When TiGaO3 (R-3) is calculated with DFT (PBEsol), the energy of formation is -2.40 eV/atom.

We ran hybrid DFT (HSE06) on Nb2Mo3 (R-3m) (remark: without LO-TO splitting) and found that its top optical phonon is 255 cm-1.